Computed values

[harmonic transition-state theory on r2SCAN+rVV10//rev-vdW-DF2] reaction Ta(CH3O)N* → TaN* + CH3O* on N-terminated ε-TaN(10-11) (remark: the same calculation in rev-vdW-DF2 missed its lab check on barriers): lg(k_fwd/s⁻¹) at 200 °C = -2.8, lg(k_fwd/s⁻¹) at 300 °C = -0.2, lg(k_fwd/s⁻¹) at 400 °C = 1.5, base-10 logarithm of the per-site reverse rate constant in s⁻¹ at 300 °C and unit coverages = 2.2
[harmonic transition-state theory on RPBE//rev-vdW-DF2] the reaction C2H2* + O* → CHC* + OH* on Ru(10-15): log10 k_fwd (s⁻¹ per site, unit coverages) at 200 °C = -3.8, log10 k_fwd (s⁻¹ per site, unit coverages) at 300 °C = -0.9, log10 k_fwd (s⁻¹ per site, unit coverages) at 400 °C = 1.2, base-10 logarithm of the per-site reverse rate constant in s⁻¹ at 300 °C and unit coverages = -3.0
[harmonic transition-state theory on r2SCAN+rVV10//rev-vdW-DF2] Cp(ads) → cyclo[CCHCHCHCH](ads) + H(ads) on RhAl(110) (Al/Rh termination) (remark: the same calculation in rev-vdW-DF2 missed its lab check on barriers): lg(k_fwd/s⁻¹) at 200 °C = 3.9, lg(k_fwd/s⁻¹) at 300 °C = 5.5, lg(k_fwd/s⁻¹) at 400 °C = 6.7, base-10 logarithm of the per-site reverse rate constant in s⁻¹ at 300 °C and unit coverages = 8.7
[harmonic transition-state theory on r2SCAN+rVV10//rev-vdW-DF2] reaction Al(Me-amd)(C2H5)* → Al(Me-amd)* + C2H5* on Al-terminated θ-CuAl2(001), Me-amd: N,N'-dimethylacetamidinate (remark: the same calculation in rev-vdW-DF2 missed its lab check on barriers): lg(k_fwd/s⁻¹) at 200 °C = 6.5, lg(k_fwd/s⁻¹) at 300 °C = 7.5, lg(k_fwd/s⁻¹) at 400 °C = 8.3, base-10 logarithm of the per-site reverse rate constant in s⁻¹ at 300 °C and unit coverages = 10.2